DFT results

crystal	symmetry	system	theory	remark	result
HfO8Sb2Sr	P-3	on the lattice of SrHfP2O8	HSE12	-	calculated smallest direct gap 4.533 eV; median energy of the optical transitions 10.40 eV
Cd5HgSSe5	P3m1	-	PBEsol	-	elastic Debye temperature 175.8 K
Ba2OP2Sc2	I4/mmm	-	PBEsol	-	volume 26.3 Å³/atom
Li2PtSr	Cmcm	-	PET-OMat-S (machine-learned potential)	-	lowest optical phonon at the zone centre (negative if imaginary) 41.67 cm⁻¹
Ga5Pt2	R-3m	-	r2SCAN+rVV10	-	density of states within about 0.2 eV of the Fermi level 0.308 states/eV per atom
MoTlO4	Cmmm	-	HSE06	-	magnetic moment 0.17 μB/atom
AlLaZr2	Cmcm	-	PBEsol	-	volume 25.0 Å³/atom
AlCoMg2	P63/mmc	-	r2SCAN	-	density of states within about 0.2 eV of the Fermi level 0.741 states/eV per atom; shear modulus (Hill average) 38.19 GPa; Young's modulus (Hill average) 98.37 GPa; elastic constant C11 139.8 GPa; elastic constant C12 73.31 GPa; elastic constant C13 53.19 GPa
GaIn2Mg3Sr3	P-62m	-	HSE06	without LO-TO splitting	highest zone-center phonon 184 cm-1
Al2NdNi	Cmcm	-1% uniaxial strain along [001]	PBEsol	-	longest distance from Al to its first shell of neighbours 2.782 Å
GaAl4PAs4	Imm2	-	PBEsol	doubtful	electron effective mass 0.35 m_e
Ti3Ni4	R-3	at 6 GPa	r2SCAN	-	density of states within about 0.4 eV of the Fermi level 0.764 states/eV per atom